DFT results

Calculations on Hf2PdSb3 (P-4m2) with DFT-r2SCAN yield a K0 of 110 GPa.
Calculations on NiO (P63/mmc) with r2SCAN+U yield a formation energy per atom of -1.19 eV/atom. Experimentally, NiO (rocksalt, Fm-3m) has a formation enthalpy of -239.7 kJ/mol (298 K).
With DFT-r2SCAN, we obtain for C6CaFeN6Rb2 (Fm-3m) a mean atomic volume of 20.0 A^3/atom.
With an optimally tuned hybrid (PBE-based, with a spin-orbit correction), we obtain for Pd3Rb2S4 (Fmmm) a calculated lowest direct band gap minus fundamental band gap from the optimally tuned hybrid of 0.13 eV.